1. Li3AgCl3Br (space group I4mm), (100)-oriented surface, film thickness 10.3 Å: HSE03 computed minimum direct band gap 4.641 eV
2. monoclinic lanthanum tantalate, (001)-oriented surface, film thickness 3.8 Å: PBEsol valence band maximum below the vacuum level 5.83 eV